Calculations on the (100) AgCuF₃ surface in Pnma (5.5 Å slab) with HISS (remark: doubtful) yield an E_vac − E_CBM of 4.07 eV.
Calculations on the (100) ZnTe surface in Pmmn (8.6 Å slab) with HSEsol yield an E_vac − E_CBM of 3.36 eV. In the lab, ZnTe (zincblende, F-43m) shows an electron affinity of 3.53 eV (300 K).
Calculations on the (100) Cs₄RuO₄ surface in I4/m (12.8 Å slab) with HSE06 (remark: not the ground state) yield an E_vac − E_CBM of 0.94 eV.
With BEEF-vdW, we obtain for the (100) surface of PbSbO2I in Cmcm (5.7 Å film) an E_vac − E_CBM of 4.86 eV.
With r2SCAN+rVV10, we obtain for Pb substituting for Sn (next to 4 S and 2 Se) in a sheet of HfSn2S3Se3 (10% Pb) an E_vac − E_CBM of 5.81 eV.
With LDA, we obtain for the (11-20) surface of MgCdZnSe3 in P3m1 (10.4 Å film) an E_vac − E_CBM of 4.37 eV.
With r2SCAN, we obtain for a nanosheet of GeBi₂Se₄ in R3̄m (2-layer-thick film) an E_vac − E_CBM of 4.81 eV.
With vdW-DF3-opt2, we obtain for a nanosheet of kermesite (Sb₂OS₂) in P1̄ (layer count 1) an E_vac − E_CBM of 3.67 eV.